Simulation summary

| Crystal | Symmetry | Method | Average volume per atom [Å³/atom] |
|---|---|---|---|
| Hf1 Sc2 Se4 | I4/mmm | DFT (PBEsol) | 21 |
| Br1 Cl3 O3 Ta2 | Cm | r2SCAN+D4 | 23 |